hybrid DFT (HSE06) run on monoclinic aluminum oxide (Al2O3) (C2/m), Cr diffusing interstitially, θ-phase, triply positive, unpaired electrons: 3 (remark: r2SCAN's barrier changed by +0.47 eV from the smaller supercell to the larger, so it may not be converged in the cell's size; In r2SCAN a form with the displaced host atom further from the guest, or the host further rearranged, lies up to 0.2 eV below the lowest compact form) finished: migration barrier (along [0 1 0]) = 1.67 eV
hybrid DFT (HSE06) run on cubic C (Fd-3m), C-vacancy-assisted migration of C-site Se, diamond-cubic, net charge 0 (remark: r2SCAN's barrier changed by +0.40 eV from the smaller supercell to the larger, so it may not be converged in the cell's size; The program warned of excitonic_instability at the lowest form or on the highest hop, so an electronic state may not be the lowest; At the highest saddle the closed shell isn't the lowest electronic state) finished: migration barrier (in all three dimensions) = 9.12 eV
DFT (r2SCAN) run on cadmium telluride (CdTe), Ge diffusing interstitially, zinc-blende, doubly positive (remark: this method missed its lab check) finished: migration barrier (in all three dimensions) = 0.91 eV
DFT (r2SCAN) run on Hf1 O4 Si1, O-vacancy-assisted migration of O-site S, zircon-type, doubly positive (remark: this method missed its lab check) finished: migration barrier (in all three dimensions) = 2.47 eV
hybrid DFT (HSE06) run on As1 B1, Hf diffusing interstitially, zinc-blende, net charge 0 (remark: this method missed its lab check) finished: migration barrier (in all three dimensions) = 2.29 eV
DFT (r2SCAN) run on gallium phosphide (GaP), Cl diffusing interstitially, zinc-blende, singly positive (remark: not checked against measurements) finished: migration barrier (in all three dimensions) = 1.14 eV
DFT (r2SCAN) run on cubic yttrium oxide (Y2O3) (Ia-3), O-vacancy-assisted migration of O-site F, bixbyite, triply positive (remark: The guest and the vacancy have formal charges of one sign, so they may repel, and be kept together only by the definition) finished: migration barrier (in all three dimensions) = 1.11 eV, top of the highest hop in which the guest moves = 1.00 eV
RPA+ on HSE06's orbitals run on zinc oxide (ZnO), Zn-vacancy-assisted migration of Zn-site Cd, wurtzite, doubly negative (remark: this method missed its lab check) finished: migration barrier (in all three dimensions) = 1.17 eV
hybrid DFT (HSE06) run on HfO2, Mo migration by the interstitial mechanism, monoclinic, charge +2, unpaired electrons: 2 (remark: this method missed its lab check) finished: migration barrier (along [1 0 1]) = 2.81 eV
hybrid DFT (HSE06) run on cubic aluminum arsenide (AlAs) (F-43m), Fe diffusing interstitially, zinc-blende, net charge 0, unpaired electrons: 2 finished: migration barrier (in all three dimensions) = 0.65 eV
DFT (r2SCAN) run on gallium nitride (GaN), N-vacancy-assisted migration of N-site As, wurtzite, singly positive (remark: this method missed its lab check) finished: migration barrier (in all three dimensions) = 4.38 eV
r2SCAN on a learned potential's paths run on wurtzite ZnSe (P63mc), Se diffusing interstitially, path: the easiest finished: migration barrier = 0.34 eV
DFT (r2SCAN) run on gallium arsenide (GaAs), B diffusing interstitially, zinc-blende, singly positive finished: migration barrier (in all three dimensions) = 0.74 eV
RPA+ on HSE06's orbitals run on Si2N2O, Ag migration by the interstitial mechanism, orthorhombic, charge 0, unpaired electrons: 1 (remark: The program warned of lost_moment; this method missed its lab check) finished: migration barrier (along [0 0 1]) = 0.50 eV
DFT (r2SCAN) run on cubic C1 Si1 (F-43m), Si-vacancy-assisted migration of Si-site N, 3C, singly positive, unpaired electrons: 2 (remark: In r2SCAN a form with the empty site further from the guest, or the host further rearranged, lies up to 0.4 eV below the lowest compact form; In r2SCAN the search met a form with two or more host atoms on other elements' sites, 6.0 eV under the path's top; The r2SCAN search in 128 sites also met a path whose top is at only about 4.5 eV) finished: migration barrier (in all three dimensions) = 5.71 eV, top of the highest hop in which the guest moves = 5.64 eV
RPA+ on HSE06's orbitals run on cesium iodide (CsI), I vacancy diffusion, CsCl-type, singly positive (remark: not checked against measurements) finished: migration barrier (one hop, over the shortest distance, 4.62 Å) = 0.33 eV
DFT (r2SCAN) run on calcium fluoride (CaF2), Na diffusing interstitially, fluorite-type, singly positive (remark: this method missed its lab check) finished: migration barrier (in all three dimensions) = 2.54 eV
DFT (r2SCAN) run on cubic Au (Fm-3m), Au-vacancy-assisted migration of Au-site In, fcc finished: migration barrier (in all three dimensions) = 0.50 eV, top of the highest hop in which the guest moves = 0.34 eV, activation energy of diffusion = 0.80 eV, vacancy formation energy = 0.46 eV, solute-vacancy binding energy (positive if they attract) = 0.16 eV [experimental value: Au (phase not stated): activation energy of diffusion 154 kJ/mol (for In, 973 to 1278 K, radiotracer)]
DFT (r2SCAN) run on TiO2, Cl migration by the interstitial mechanism, rutile, charge +1 (remark: this method missed its lab check) finished: migration barrier (along [0 0 1]) = 1.00 eV
RPA+ on HSE06's orbitals run on zirconium oxide (ZrO2), Ge diffusing interstitially, monoclinic, net charge 0 (remark: this method missed its lab check) finished: migration barrier (within the (1 0 0) plane) = 2.71 eV
hybrid DFT (HSE06) run on rhombohedral lithium tantalum oxide (LiTaO3) (R3c), Zn diffusing interstitially, rhombohedral, doubly positive finished: migration barrier (within the (0 0 1) plane) = 1.90 eV
hybrid DFT (HSE06) run on aluminum nitride (AlN), Na diffusing interstitially, wurtzite, singly positive (remark: r2SCAN's barrier changed by +0.40 eV from the smaller supercell to the larger, so it may not be converged in the cell's size; r2SCAN's value in the smaller cell, where this and the later corrections are taken, differs from the larger cell's by 0.42 eV; this method missed its lab check) finished: migration barrier (within the (0 0 1) plane) = 1.34 eV
HSE06 on a learned potential's paths run on cubic yttrium manganese oxide (Y2Mn2O7) (Fd-3m), O vacancy diffusion, ion charge: -2, path: the easiest finished: migration barrier = 0.84 eV
RPA+ on HSE06's orbitals run on zinc sulfide (ZnS), Ta diffusing interstitially, zinc-blende, doubly positive, unpaired electrons: 3 (remark: If the spin changes on the way, to 1 unpaired electrons, the barrier in r2SCAN could be as low as 1.21 eV; If the spin changes on the way, to 1 unpaired electrons, the barrier in HSE06 could be as low as 1.48 eV; this method missed its lab check) finished: migration barrier (in all three dimensions) = 1.68 eV
RPA+ on r2SCAN's orbitals run on GeO2, Li migration by the interstitial mechanism, α-quartz, charge +1 (remark: this method missed its lab check) finished: migration barrier (along [0 0 1]) = 0.19 eV
hybrid DFT (HSE06) run on monoclinic ordered Hf0.5Zr0.5O2 (Pc), C diffusing interstitially, ordered ferroelectric, net charge +4 finished: migration barrier (along [1 0 0]) = 0.96 eV
DFT (r2SCAN) run on SnO (P4/nmm), V migration by the interstitial mechanism, tetragonal, charge +3 (remark: The search reached its limit of time before it had tried every likely hop, so a lower path is likelier than usual; r2SCAN's barrier changed by +0.93 eV from the smaller supercell to the larger, so it may not be converged in the cell's size; The lowest form's or the saddle's largest moves, in the smaller cell and then in HSE06, add up to over 0.8 Å, so HSE06's value is less sure) finished: migration barrier (within the (0 0 1) plane) = 1.84 eV
r2SCAN on a learned potential's paths run on Hf3ZrO8 (P-1), O migration by the vacancy mechanism, charge: -2, path: the easiest finished: migration barrier = 0.80 eV
hybrid DFT (HSE06) run on lanthanum oxide (La2O3), La-vacancy-assisted migration of La-site Al, hexagonal, triply negative (remark: The lowest form's or the saddle's largest moves, in the smaller cell and then in HSE06, add up to over 0.8 Å, so HSE06's value is less sure; In earlier runs, with structures that HSE06 relaxed itself, its barrier was 1.51 eV, so r2SCAN's may not suit this or the later methods; this method missed its lab check) finished: migration barrier (within the (0 0 1) plane) = 1.30 eV
RPA+ on HSE06's orbitals run on B1 N1, He diffusing interstitially, zinc-blende, net charge 0 (remark: this method missed its lab check) finished: migration barrier (in all three dimensions) = 2.40 eV
hybrid DFT (HSE06) run on beryllium oxide (BeO), Cu diffusing interstitially, wurtzite, singly positive (remark: this method missed its lab check) finished: migration barrier (within the (0 0 1) plane) = 0.39 eV
r2SCAN on a learned potential's paths run on β-ZrSi (Cmcm), Si migration by the vacancy mechanism, path: the easiest finished: migration barrier = 0.77 eV